DFT results

With rVV10, we obtain for TaNbTe (P4mm) a bulk elastic modulus of 67 GPa.
With PET-OMat-S (machine-learned potential), we obtain for KFeF6 (R-3) a bulk elastic modulus of 18 GPa.
Calculations on Ba5Mg (No. 123) with HSE yield a bulk elastic modulus of 10 GPa.
Calculations on IrNi3Cu2 (No. 164) with GGA-PBEsol yield a bulk elastic modulus of 228 GPa.
With MACE-MPA-0 (machine-learned potential), we obtain for Ag2PdAl3 (No. 156) a bulk elastic modulus of 78 GPa.
Calculations on Cd3ZnSe2Te2 (No. 160) with Stillinger-Weber (force field) yield a bulk elastic modulus of 49 GPa.
With GGA-PBEsol, we obtain for BaPtTeO6 (No. 149) a bulk elastic modulus of 101 GPa.
With SevenNet-0 (machine-learned potential), we obtain for Al3Se3S (No. 166) a bulk elastic modulus of 69 GPa.
With SevenNet-0 (machine-learned potential), we obtain for Sr2CdSeO6 (No. 225) a bulk elastic modulus of 115 GPa.
With r2SCAN+D3(BJ), we obtain for Tl2TeS4 (C2/m) a bulk elastic modulus of 20 GPa.
With GGA-PBEsol, we obtain for TaRu2Al5 (I4/mmm) a bulk elastic modulus of 148 GPa.
With PET-MAD-S 1.6 (machine-learned potential), we obtain for Ta2P (No. 140) a bulk elastic modulus of 195 GPa.
With Stillinger-Weber (force field), we obtain for Cd5HgSe4Te2 (No. 156) a bulk elastic modulus of 48 GPa.
With GFN1-xTB (tight binding), we obtain for In2Al3NP4 (No. 160) a bulk elastic modulus of 68 GPa.
With r²SCAN, we obtain for Cu2CaSiS3Se (No. 8) a bulk elastic modulus of 67 GPa.
Calculations on C6H18B3Cl6N3Pb3 (No. 161) with SevenNet-0+D3(BJ) (machine-learned potential) yield a bulk elastic modulus of 14 GPa.